Simulation summary

* 1T'-tantalum ditelluride(20-1) surface in C2/m, monoclinic: vdW-DF3-opt2 specific surface energy 0.24 J/m^2
* HfTi3N2 in Amm2, (102) surface: r²SCAN+rVV10 specific surface energy 2.65 J/m^2
* Mg4Sb2Te in I-42d, (100) surface: r²SCAN+rVV10 specific surface energy 0.54 J/m^2
* ordered Mg0.5Zn0.5Se0.5S0.5(10-10) surface in P3m1, trigonal: DFT-r2SCAN specific surface energy 0.51 J/m^2
* calcium indate(001) surface in Pnma, orthorhombic: DFT-r2SCAN specific surface energy 1.24 J/m^2
* thortveitite-type cadmium pyrovanadate(001) surface: DFT-r2SCAN specific surface energy 0.64 J/m^2
* CuZnAuSnS4(103) surface in I-4, tetragonal: r²SCAN+rVV10 specific surface energy 0.56 J/m^2
* Ba2PBr(10-14) surface in R-3m, rhombohedral: r²SCAN+rVV10 specific surface energy 0.43 J/m^2
* Sm2PdGa3 in Cm, (20-1) surface: DFT-r2SCAN specific surface energy 0.97 J/m^2
* AgBiS(101) surface in Pnma, orthorhombic: DFT-r2SCAN specific surface energy 0.29 J/m^2
* K7Al2Sb5(101) surface in P21/m, monoclinic: r²SCAN+rVV10 specific surface energy 0.38 J/m^2
* RbAuSn3(112) surface in I4mm, tetragonal: DFT-r2SCAN specific surface energy 0.41 J/m^2
* Sr17MgCu18P18(20-21) surface in P-3m1, trigonal: DFT-r2SCAN specific surface energy 1.01 J/m^2
* Ca2Pt2Ga(111) surface in C2/c, monoclinic: DFT-r2SCAN specific surface energy 1.07 J/m^2
* PtGa3(NO2)4(NO3)16(10-1) surface in C2, monoclinic: r²SCAN+rVV10 (remark: perhaps lowered by a distortion) specific surface energy 0.22 J/m^2
* Fe8Al3 in R-3m, (10-14) surface: DFT-r2SCAN specific surface energy 2.20 J/m^2